First-principles data

Calculations on cubic Rb$_{2}$KSbF$_{6}$ [Fm$\bar{3}$m, no. 225] with HSE yield a calculated direct gap E$_{g}$^dir of 5.24 eV.